Formula	Symmetry	Case	Theory	Remark	Result
AlH2(CH3)* → AlH(CH3)* + H* on Al/Sc-terminated Al3Sc(111)	-	-	rev-vdW-DF2	this method missed its lab check	ETS − EIS, with the adsorbed reactant as initial state 0.00 eV; transition-state level on the energy profile, with the gas-phase reactant as zero -1.98 eV
pristine (0001) facet of Ru	-	ordered monolayer of the phosphonic acid C6H7O3P (R-PO(OH)2 → RPO3H* + ½ H2, R = phenyl), packing density 3.17 molecules/nm², 1 per supercell	optB88-vdW on rev-vdW-DF2 geometries	not checked against measurements; noisy by about 0.05 eV	work function Φ of the uncoated substrate 5.32 eV
low-density amorphous InGaZnO4 (5.24 g/cm³)	-	Ga atom (bonded to 4 O; 3.69 Å from the defect) at an O vacancy (charge +2; the missing O was bonded to 2 Ga and 2 Zn; nearest metals Zn at 1.8 Å, Zn at 2.5 Å, Ga at 2.5 Å, Ga at 2.6 Å and Zn at 3.5 Å)	LAK on r2SCAN geometries	such values missed their lab check; a learned potential made the glass; includes a lasting rearrangement of the glass; the sign means little, as η is near 1	⁷¹Ga quadrupole coupling constant (C_Q) 15.1 MHz
interstitial Tl in amorphous Pd78Cu6Si16	-	relaxed from the largest voids, site-averaged	PBEsol on r2SCAN geometries	not checked against measurements; a learned potential made the glass	insertion energy relative to bulk Tl 0.15 eV; insertion energy at the transition state of the easiest hop, with respect to bulk Tl 1.15 eV
aqueous complexation reaction [Fe(NH3)4(H2O)2]3+ + NH3 = [Fe(NH3)5(H2O)]3+ + H2O	-	-	ωB97M-V/SMD//B3LYP-D4 with 12 explicit outer waters	this method missed its lab check; the method's mean absolute error on like measurements is 1.8 log units	log K for binding at 25 °C 3.6; standard Gibbs energy of reaction (ΔrG°) at 25 °C -20.5 kJ/mol
gas-phase dissociative electron attachment e⁻ + SiMe(NH2)2 → SiMe(NH2) + NH2⁻	-	-	ωB97M-V//ωB97X-D3(BJ)	not checked against measurements	thermochemical reaction threshold ΔE(0 K) 2.01 eV
aqueous [Fe(NH3)2(H2O)4]³⁺	-	octahedral, sextet	B3LYP-D4/C-PCM with no outer waters	-	Fe–N(ammine) bond distance 2.099 Å; shortest Fe–O(water) distance 2.057 Å; largest Fe–Ow bond distance 2.077 Å
HCOOH(a) → HCO(a) + OH(a) on chlorine-precovered molybdenum (110) at 5.3 Cl nm⁻²	-	A = 1.12 nm²	harmonic transition-state theory on r2SCAN+rVV10//rev-vdW-DF2	the same calculation in rev-vdW-DF2 missed its lab check on clean surfaces' barriers; the layer rearranges into a higher form than its reference, and a lower one may exist	log10 of the rate constant of the forward reaction in s⁻¹ at 200 °C 10.3; log10 of the rate constant of the forward reaction in s⁻¹ at 300 °C 10.9; log10 of the rate constant of the forward reaction in s⁻¹ at 400 °C 11.2; log10(k_rev/s⁻¹) at 300 °C, per site at unit coverages -4.0
reaction Al(CH3)2Cl* → Al(CH3)Cl* + CH3* on Al-terminated θ-CuAl2(001) precovered with 15.7 Al per nm²	-	A = 1.46 nm²	harmonic transition-state theory on RPBE//rev-vdW-DF2	may be too fast, as any rise to the separated fragments isn't counted	log10 of the rate constant of the forward reaction in s⁻¹ at 200 °C 12.2; log10 of the rate constant of the forward reaction in s⁻¹ at 300 °C 12.3; log10 of the rate constant of the forward reaction in s⁻¹ at 400 °C 12.3; log10 of the probability of reaction per surface impingement from the gas at 300 °C -2.7
an isolated pair of neutral Sr and Os atoms	-	lowest electronic state found, classical scattering by the repulsive part of the potential, by centre-of-mass energy	scalar-relativistic ωB97M-V	not checked against measurements	momentum-transfer cross section at 100 eV 4.88 Å²; momentum-transfer cross section at 300 eV 3.25 Å²; momentum-transfer cross section at 1000 eV 1.89 Å²; momentum-transfer cross section at 3000 eV 1.04 Å²
Ge(100)-(2×1), with one Cl on each dimer atom	-	etch step (*Ge)2GeCl2 + Cl(g) → (*Ge)GeCl3 + *Ge• (Cl• breaking the Ge-Ge back bond; once the site has reacted with 1 Cl2), 1.28 nm² cell	r2SCAN+rVV10	this method missed its lab check on barriers; includes the strain of a crowded layer; semilocal DFT tends to lower or remove radicals' barriers; the path was followed in a higher electronic state	activation barrier relative to the adsorbed state 0.11 eV; transition-state energy relative to the final state, ETS − EFS 2.05 eV
one Cu atom on a suspended 1H-MoS2 monolayer having a single upper-face S vacancy, with 2% biaxial tensile strain	-	as adsorbed, incident from above	r2SCAN+rVV10	-	Bader partial charge of copper 0.08 e; Cu magnetic moment (Hirshfeld) 0.11 Bohr magnetons; total magnetic moment 1 Bohr magnetons; minimum Cu–Mo distance 2.59 Å
HfPtAl	P-62m, no. 189	after r2SCAN structural relaxation	r2SCAN + Boltzmann transport with a constant mean free path	this method missed its lab check; so anisotropic that a polycrystal's value can lie far from the mean	295 K ordinary Hall coeff. (low field, B along a, − for electrons, + for holes) 5.13 ×10⁻¹⁰ m³/C; 295 K low-field ordinary Hall coefficient (B along c, electrons negative, holes positive) 4.33 ×10⁻¹⁰ m³/C; ordinary ⟨RH⟩ (295 K, B → 0, orientation average) 4.86 ×10⁻¹⁰ m³/C
gas-phase electron-impact dissociative ionization e + CH3CF=CH2 → CH3CFCH⁺ + H + 2e	-	parent molecule: 2-fluoropropene	r2SCAN-D4//ωB97X-D3(BJ)	-	thermochemical reaction threshold ΔE(0 K) 13.78 eV
amorphous SiO2 bearing 4.1 OH groups per square nanometer	-	O atom (in C3H9OSi; bonded to C and Si; accepting an H bond from O) of the adsorbed product of the step O-H* + SiMe3(OMe) → O-SiMe2(OMe)* + CH4, θ = 0.69 nm⁻²	r2SCAN ΔSCF on r2SCAN+rVV10 geometries	its lab check passed, but had no case like this; one small patch, and a learned potential made the glass; the surface is metastable, as it has a lower form; the product may have lower forms	O 1s core ionization energy (relative to the vacuum level of the surface with no adsorbate, calibrated using one experimental peak) 538.26 eV; EB(O 1s) − EB(substrate O 1s) 0.06 eV; ΔBE_initial(O 1s) vs. substrate peak 0.01 eV; final-state contribution to the O 1s core-level shift relative to the substrate peak 0.05 eV
amorphous HfO2 with 6.7 OH per nm²	-	reaction O-H* + MoO2Cl2 → O-MoO2Cl* + HCl at a full inhibitor layer of butylphosphonic acid (bound by BuPO3H2 + OH* → PC4H10O3* + H2O; 3.3 per nm²), 1.19 nm² cell, gas at 10 Pa	transition-state theory on r2SCAN+rVV10	not checked against measurements; one patch of a glass that a learned potential made; with estimated vibrations	log10 of the first-order pre-exponential factor for reaction of the adsorbed species in s⁻¹ at 400 °C 13.2; common logarithm of the forward reaction rate coefficient (per second, from the adsorbed state) at 400 °C 6.6
reaction Ti(N(CH3)2)2Cl* + Al(CH3)3Cl* → Ti(N(CH3)2)2(CH3)Cl* + Al(CH3)2Cl* on Al-terminated γ-TiAl(110)	-	-	r2SCAN+rVV10//rev-vdW-DF2	the same calculation in rev-vdW-DF2 missed its lab check; a lower minimum lies just before the saddle; only an estimate, as no saddle converged; the slab's lower magnetic state isn't used	activation energy relative to the separately adsorbed reactants 1.69 eV
otherwise hydrogen-saturated 2×1 silicon (001) surface	-	band of the antisymmetric Si-H stretch of SiH2 bonded to Cl and Ge (one mode per cell) at the reacting site after the step SiH2Cl2(g) → SiH2Cl* + Cl* (at the two atoms of one dimer (bare Si and bare Ge)), simulation cell of 2.4 nm²	r2SCAN+rVV10	not checked against measurements; this method's intensities are noisy on Si and Ge, and weak ones by twofold or more; the product may have lower forms	out-of-plane IR intensity per cell 0.0 km/mol
amorphous SiOCN (hydrogen content 11 at.%, cell composition Si40O40N18C10H14)	-	one NO molecule, most stable location in one simulation box, center-to-nearest-atom distance in undisturbed glass: 2.84 Å, shortest contact: O···H 2.57 Å	r2SCAN on r2SCAN+rVV10 geometries	not checked against measurements; the glass is a bond-switching model; the search can miss sites where the gas takes an electron or reacts	E_sol (vs. free gas, < 0 if bound) -0.15 eV
gas-phase reaction Zr(OH)4 → Zr(OH)3 + OH	-	-	r2SCAN-D4//PBE0-D3(BJ)	not checked against measurements	bond dissociation enthalpy, ΔH_298 506.3 kJ/mol
near-interfacial oxygen vacancy in the Si2N2O/Si(001) system	-	0.1 Å into the Si from interface 2, at a site bonded to 2 Si, Fermi level at the VBM of Si, against O2 molecules	DFT (r2SCAN)	one site in one model; not checked against measurements	ΔHf (q = 0) 5.35 eV
a-GaZnO (Ga:Zn = 1:5)	-	Zn atom (bonded to 4 O; 2.41 Å from the defect) at interstitial H (charge -1; as a hydroxyl; nearest metals Zn at 2.4 Å, Zn at 2.4 Å, Zn at 2.4 Å, Ga at 2.9 Å and Zn at 2.9 Å)	LAK on r2SCAN geometries	such values missed their lab check; a learned potential made the glass; metals trap two of the electrons, and in HSE06 such forms are almost never as stable as charge +1; the sign means little, as η is near 1	⁶⁷Zn C_Q -24.9 MHz
the aqueous equilibrium [MoO4]²⁻ + C2H5NO2 ⇌ [MoO3(C2H3NO2)]²⁻ + H2O	-	ligand, in any protonation state: acetohydroxamate	ωB97M-V/SMD//B3LYP-D4 with 12 explicit outer waters	not checked against measurements, and ωB97M-V/SMD's mean absolute error on binding constants is 1.8 log units	base-10 logarithm of the equilibrium constant at 25 °C -2.2; standard Gibbs energy of reaction (ΔrG°) at 25 °C 12.3 kJ/mol
Fe	Im-3m	in tension along [100], other stresses relaxed	DFT (r2SCAN)	functionals differ widely for this metal	true axial stress σt under 1% tensile strain 1.04 GPa; true axial stress σt under 2.5% tensile strain 2.54 GPa; true axial stress σt under 5% tensile strain 4.44 GPa; true axial stress σt under 7.5% tensile strain 6.12 GPa; true axial stress σt under 10% tensile strain 7.56 GPa; true axial stress σt under 12.5% tensile strain 8.39 GPa